Calculated properties

Within PBEsol, calcium zirconate [P4/mbm] is found to have an effective mass of electrons of 0.54 m₀.
Within r2SCAN+D3(BJ), HfPt2SSe5 [Cm] is found to have a volume of 22.3 A^3/atom.